DFT results

Within PET-OMAD-S (machine-learned potential), NiCdO₄ (Imma) (at 6 GPa) is found to have a V/N of 12.6 Å³/atom. Within RPBE, PtNi3Sn4 (R3m) is found to have a V/N of 18.5 Å³/atom.